DFT results

Within DFT-r2SCAN, an O atom (bonded to 1 In, 1 Ga and 2 Zn; 3.08 Å from the defect) at an O vacancy with one H 2.7 Å away (charge -1; as H on metal; the missing O was bonded to 1 In and 3 Zn; the metals nearest to the vacant site are Zn at 1.6 Å, Zn at 1.8 Å, In at 2.0 Å, Zn at 2.2 Å and Zn at 3.1 Å) in amorphous In-Ga-Zn oxide (In:Ga:Zn = 5:1:6) (remark: such values missed their lab check; a learned potential made the glass; it may ionize in a larger cell; metals trap two of the electrons, and in HSE06 such forms are almost never as stable as charge +1) is found to have a ¹⁷O quadrupolar coupling constant C_Q of -3.80 MHz and an EFG asymmetry parameter η of 0.05.

Within LAK on r2SCAN geometries, an O atom (bonded to 2 In and 3 Zn; to 2 In and 2 Zn without the defect; 2.67 Å from the defect) at an O vacancy (charge 0; the missing O was bonded to 2 In and 2 Zn; nearest metals Zn at 1.7 Å, In at 1.8 Å, In at 2.1 Å, Zn at 2.3 Å and Zn at 3.0 Å) in amorphous oxide of In and Zn in the atomic ratio 1:1 (remark: such values missed their lab check; a learned potential made the glass) is found to have a ¹⁷O quadrupolar coupling constant C_Q of -1.39 MHz.

Within HSE06 on r2SCAN geometries, an O atom (bonded to 2 Ga and 1 Zn; 3.22 Å from the defect) at interstitial H (charge -1; as a hydroxyl; nearest metals Ga at 2.5 Å, Ga at 2.8 Å, Ga at 2.8 Å, Ga at 2.8 Å and Zn at 3.2 Å) in amorphous oxide of Ga and Zn in the atomic ratio 5:1 (remark: such values missed their lab check; a learned potential made the glass; metals trap two of the electrons) is found to have a ¹⁷O quadrupolar coupling constant C_Q of 4.54 MHz.

Within HSE06 on r2SCAN geometries, an O atom (bonded to 3 In; 3.89 Å from the defect) at interstitial H (charge +1; as a hydroxyl; nearest metals In at 2.6 Å, In at 2.7 Å, In at 3.1 Å, In at 3.3 Å and In at 3.4 Å) in In2O3 in the amorphous phase (remark: such values missed their lab check; a learned potential made the glass; includes a lasting rearrangement of the glass) is found to have a ¹⁷O quadrupolar coupling constant C_Q of 5.80 MHz.

An O atom (bonded to 2 In and 2 Zn; 3.13 Å from the defect) at an O vacancy holding two H (charge 0; as two H on metals; the missing O was bonded to 1 In and 3 Zn; nearest metals Zn at 1.9 Å, Zn at 2.0 Å, In at 2.1 Å, Zn at 2.7 Å and Zn at 2.9 Å) in amorphous oxide of In and Zn in the atomic ratio 1:2 was studied in HSE06 on r2SCAN geometries (remark: such values missed their lab check; a learned potential made the glass), where its ¹⁷O quadrupolar coupling constant C_Q equals 3.22 MHz.

An O atom (bonded to 4 Zn; 3.73 Å from the defect) at an O vacancy holding two H (charge +2; as one H on metal and a hydroxyl; the missing O was bonded to 1 Ga and 3 Zn; nearest metals Zn at 1.9 Å, Zn at 2.0 Å, Zn at 2.3 Å, Ga at 3.1 Å and Zn at 3.4 Å) in amorphous 2:1:3 indium-gallium-zinc oxide was studied in HSE06 on r2SCAN geometries (remark: such values missed their lab check; a learned potential made the glass), where its ¹⁷O quadrupolar coupling constant C_Q equals -1.55 MHz.

Within LAK on r2SCAN geometries, an O atom (bonded to 4 Zn; 2.80 Å from the defect) at an O vacancy (charge 0; the missing O was bonded to 1 Ga and 3 Zn; nearest metals Zn at 1.4 Å, Zn at 1.8 Å, Zn at 1.8 Å, Ga at 3.2 Å and Zn at 3.2 Å) in amorphous oxide of Ga and Zn in the atomic ratio 1:2 (remark: such values missed their lab check; a learned potential made the glass; includes a lasting rearrangement of the glass) is found to have a ¹⁷O quadrupolar coupling constant C_Q of 1.43 MHz.

An O atom (bonded to 1 Ga and 2 Zn; 2.93 Å from the defect) at an O vacancy (charge 0; the missing O was bonded to 2 Ga and 1 Zn; nearest metals Zn at 1.5 Å, Ga at 1.8 Å, Ga at 2.1 Å, Zn at 3.1 Å and Zn at 3.3 Å) in amorphous In-Ga-Zn oxide (In:Ga:Zn = 1:1:2) was studied in HSE06 on r2SCAN geometries (remark: such values missed their lab check; a learned potential made the glass; includes a lasting rearrangement of the glass), where its ¹⁷O quadrupolar coupling constant C_Q equals 4.22 MHz.